## rhombohedral Al3C2 in #166
DFT (r2SCAN) results
formation energy from the elements: -0.18 eV atom⁻¹

## LiScO2 in I41/amd
DFT (r2SCAN) results
bulk elastic modulus: 131 GPa

## tetragonal Al2Co2Mn2Sn2Sr in #99
DFT (r2SCAN) results
magnetization M: 0.18 μB/atom

## tetragonal CrO in #131
hybrid DFT (HSE06) results
theoretical VBM–CBM gap: 2.81 eV